* bare Co(0001) facet, reaction MoCl5 → MoCl4* + Cl* (dissociative adsorption), A = 0.84 nm² per surface cell: rev-vdW-DF2//r2SCAN+rVV10 (remark: not checked against measurements) reaction energy for the lowest-energy site found, from separated reactants to product -4.66 eV
* reaction Ir(C2H4)(Cp)* → Ir(C2H4)* + (Cp)* on Si-terminated IrSi(011) (axes b < a < c): optB88-vdW//rev-vdW-DF2 (remark: this method puts whole depositions too far uphill) ΔE_rxn (species adsorbed separately) -0.19 eV
* *SiI3OH → *SiI3 + *OH on the Si-terminated (112) facet of tetragonal-phase WSi2: r2SCAN+rVV10//rev-vdW-DF2 (remark: not checked against measurements) ΔE_rxn (species adsorbed separately) -1.45 eV
* reaction Mo(CH2CHCH2)Cp(CO)2* + O* → Mo(CH2CHCH2)(CO)2* + cyclo[CH(O)CHCHCHCH]* on Mo(110): optB88-vdW//rev-vdW-DF2 (remark: this method puts whole depositions too far uphill) ΔE_rxn (species adsorbed separately) 1.16 eV
* Si(100)(2×1)-F, one F atop each dimer atom, etch step (*Si)GeF3 + *Si-F → *Si + *Si + GeF4(g) (GeF4 leaving, with a neighbour's F; once the site has reacted with 2 F2; Ge in place of the reacting Si atom), surface area of 1.18 nm² per cell: rev-vdW-DF2//r2SCAN+rVV10 (remark: r2SCAN+rVV10 missed its lab check on desorption) ΔE_rxn (to separated products) 2.16 eV, E_des of the gaseous product 0.38 eV
* AlN(0001), with NH2 on three in four of the top Al atoms and NH3 on the rest, reaction Ru(C6H6)(chd) → Ru(C6H6)* + chd (Ru(C6H6)(chd) = (benzene)(1,3-cyclohexadiene)ruthenium), 1.00 nm² cell: HSE06-D3(BJ)//r2SCAN+rVV10 (remark: not checked against measurements; the polar slab has an unscreened field) reaction energy from the separated reactants to the adsorbed products 1.44 eV, reaction energy between isolated reactants and isolated products 2.13 eV, by-product desorption energy 0.69 eV
* surface reaction Ir(CH2CHCH2)(CO)3(ads) + H(ads) → Ir(CO)3(ads) + CH3CHCH2(ads) on Ir(211): optB88-vdW//rev-vdW-DF2 (remark: this method puts whole depositions too far uphill) ΔE_rxn (species adsorbed separately) -1.72 eV
* decomposition of chemisorbed or physisorbed Hf(NH)Cl3 to surface-bound HfNCl3 and H on Hf/N-terminated HfN(100): r2SCAN+rVV10//rev-vdW-DF2 (remark: this method puts whole depositions too far uphill; the program warned about an electronic state) ΔE_rxn (species adsorbed separately) 0.14 eV
* reaction CH2C* → CH2* + C* on N-terminated ε-TaN(10-11): optB88-vdW//rev-vdW-DF2 (remark: not checked against measurements) ΔE_rxn (species adsorbed separately) 0.37 eV
* 2×1-reconstructed clean Si(001), reaction Sb (adatom) + Si (top layer) → Sb (top layer) + Si (adatom) (an adatom's exchange into the top layer), A = 2.36 nm² per surface cell: HSE06-D3(BJ)//r2SCAN+rVV10 (remark: not checked against measurements; a bare dimer is flat rather than buckled in some state) reaction energy for forming the product at the most favourable site found -0.34 eV
* FSG dielectric (SiOF) with [F] = 7 at.% (Si36F8O68), reaction Si-O + NH3 → Si-NH2 + H-O of one molecule with one Si-O bond, scission of a representative 1.62 Å bond, with 4 O around the attacked silicon and 2 Si subtending 142° at the leaving oxygen: PBE0-D3(BJ) on r2SCAN+rVV10 geometries (remark: the same calculation in r2SCAN+rVV10 missed its lab check on reaction energies; the glass is a bond-switching model) overall reaction energy from the free gas molecule and guest-free glass to the product (negative if downhill) 0.88 eV
* dissociation of adsorbed HCN into CN* and H* on Al-terminated θ-CuAl2(001): optB88-vdW//rev-vdW-DF2 (remark: not checked against measurements; the surface itself rearranges) ΔE_rxn (species adsorbed separately) 0.53 eV
* amorphous HfO2 with 6.7 OH per nm², reaction [C4H9S]* + HfI4 → I* + [C4H9S]HfI3 at a full inhibitor layer of butanethiol (bound by BuSH + OH* → C4H9S* + H2O; 3.3 per nm²), less one molecule per cell,, 1.19 nm² cell: optB88-vdW//r2SCAN+rVV10 (remark: not checked against measurements; one patch of a glass that a learned potential made) reaction energy between isolated reactants and isolated products 0.31 eV
* the reaction Ru(acac)2(CO)2* → Ru(acac)(CO)2* + acac* on Ru(10-15), acac: acetylacetonate: RPBE//rev-vdW-DF2 (remark: this method puts whole depositions too far uphill) ΔE_rxn (species adsorbed separately) -3.08 eV
* a-SiO2 with a surface OH coverage of 4.1 per nm², reaction [C2H3O2]* + Ru(acac)2(CO)2 → [C2H3O2]Ru(acac)2(CO)* + CO (Ru(acac)2(CO)2 = bis(acetylacetonato)dicarbonylruthenium) at a full inhibitor layer of acetic acid (bound by AcOH + OH* → C2H3O2* + H2O; 3.4 per nm²), A = 1.45 nm² per cell: ωB97M-V//r2SCAN+rVV10 (remark: not checked against measurements; one patch of a glass that a learned potential made; the slab has a lower form) reaction energy from the separated reactants to the adsorbed products 0.00 eV
* AlHCl2* dissociation to AlHCl* + Cl* on the (110) face of the γ phase of TiAl, Al-terminated: optB88-vdW//rev-vdW-DF2 (remark: this method puts whole depositions too far uphill) ΔE_rxn (species adsorbed separately) 0.30 eV
* Ni(CH2CHCH2)2(ads) → Ni(CH2CHCH2)(CH2CCH2)(ads) + H(ads) on Si-terminated NiSi2(111): RPBE//rev-vdW-DF2 (remark: this method puts whole depositions too far uphill) ΔE_rxn (species adsorbed separately) 0.28 eV
* the reaction MoH2Cp2* + H* → MoH2(Cp)* + CpH* on Mo/N-terminated β-Mo2N(001): optB88-vdW//rev-vdW-DF2 (remark: this method puts whole depositions too far uphill) ΔE_rxn (species adsorbed separately) -0.54 eV
* 2×1-reconstructed clean Si(001), reaction AsH2C(CH3)3(g) → AsHC(CH3)3* + H* (dissociative adsorption) at neighbouring atoms of two dimers in one row (bare Ge and bare Ge), A = 2.36 nm² per surface cell: HSE06-D3(BJ)//r2SCAN+rVV10 (remark: not checked against measurements; the path was followed in a higher electronic state) reaction energy relative to the separated reactants -1.96 eV
* step acac + O → CH3C(O)CHC(CH2)O + OH with all species adsorbed on platinum (111), acac: acetylacetonate: optB88-vdW//rev-vdW-DF2 (remark: not checked against measurements) ΔE_rxn (species adsorbed separately) -0.21 eV
* reaction Co(CO)* → Co* + CO* on Co/Si-terminated CoSi(100) precovered with 13.7 Si per nm², in-plane cell area 1.17 nm²: r2SCAN+rVV10//rev-vdW-DF2 (remark: this method puts whole depositions too far uphill; an adsorbed state may be short-lived; the slab's lower magnetic state isn't used) ΔE_rxn (species adsorbed separately) 1.45 eV
* amorphous TiO2 with 4.1 OH per nm², reaction [C4H9S]* + TiCl4 → Cl* + [C4H9S]TiCl3 at a full inhibitor layer of butanethiol (bound by BuSH + OH* → C4H9S* + H2O; 2.7 per nm²), 1.46 nm² cell: optB88-vdW//r2SCAN+rVV10 (remark: not checked against measurements; one patch of a glass that a learned potential made) reaction energy between isolated reactants and isolated products 0.44 eV
* amorphous Si:H at 10 at.% H concentration (cell composition H12Si108), reaction Si-H + HF → Si-F + H2 of one molecule with one Si-H bond, averaged over 3 representative bonds: r2SCAN on r2SCAN+rVV10 geometries (remark: the same calculation in r2SCAN+rVV10 missed its lab check on reaction energies; a learned potential made the glass; some cells of the glass have a lower form) reaction energy (relative to the gas-phase molecule and pristine glass, by-product in the gas phase, negative if exothermic) -0.96 eV
* amorphous Si3N4 with 4.3 NH2 and 4.3 NH per nm², reaction NH2* + Si(nBu)(OH)3 → C4H11O3Si* + NH3 (Si(nBu)(OH)3 = butyltrihydroxysilane), 1.16 nm² cell: rev-vdW-DF2//r2SCAN+rVV10 (remark: not checked against measurements; its edge-sharing tetrahedra may be unusually reactive; one patch of a glass that a learned potential made; the slab has a lower form) reaction energy from the separated reactants to the adsorbed products -1.58 eV, reaction energy between isolated reactants and isolated products -1.22 eV, by-product desorption energy 0.36 eV